Compound & Symmetry & Case & expt. & Method & Remark & Result \\
\hline
rock-salt nickel oxide & - & - & ordered moment 1.8 μB (rock salt, for Ni, approximate) & TPSS & not the ground state & density of states within about 0.2 eV of the Fermi energy 0.266 states/eV per atom; Fermi-surface average of vF 2.473 10⁵ m/s; spin polarization ratio near the Fermi energy 19.23 %; largest single-site spin moment (m_max) 1.605 μB \\
RuNiGeSi & P21/m & +3% biaxial strain in the (010) plane & - & PBEsol & - & mean atomic volume 14 Å³/atom \\